Computed values

## amorphous InGaZnO4 generated with a cooling rate of 3 K/ps, O atom (neighbours Ga at 1.86 Å (which has 3 O), Zn at 1.93 Å (4 O), In at 2.15 Å (5 O); 2.1 Å from the defect) at an O vacancy (charge 0; the missing O was bonded to 3 Ga; nearest metals Ga at 1.7 Å, Ga at 1.9 Å, Ga at 2.4 Å, Ga at 2.8 Å and Zn at 3.3 Å)
r²SCAN with a full core hole results
remark: such values missed their lab check; a learned potential made the glass
oxygen K-edge absorption threshold shift ΔE relative to the same atom in the absence of the defect: -0.36 eV
O K-edge XAS centroid shift vs. the same atom in the defect-free structure: -0.17 eV